vdW-DF-cx predicts that the (10-2) surface of TiTe3 in P21/m has an electron work function of 4.78 eV.
r2SCAN+U predicts that the V$_{3}$InMg$_{4}$P$_{16}$O$_{48}$($\bar{1}$11) surface in No. 2 has a surface energy σ of 0.78 J/m^2.
r2SCAN meta-GGA predicts that ScAl3N4 in Cmmm has an atomic volume of 9.1 Å³/atom.
HSE06 hybrid DFT gives Tc$_{3}$ReTl$_{2}$O$_{16}$ in No. 2 a theoretical band gap E$_{g}$ of 2.90 eV.